PET-OMAD-S (machine-learned potential) run on NaLiSrBr4 [Cm, no. 8] finished: G_H = 4.82 GPa, E_Hill = 12.66 GPa, ω_max(Γ) of the simulation cell = 289.4 cm⁻¹, ν (Hill average) = 0.314, longitudinal acoustic velocity (polycrystalline average) = 2.291 km/s, speed of sound (shear waves, polycrystal) = 1.192 km/s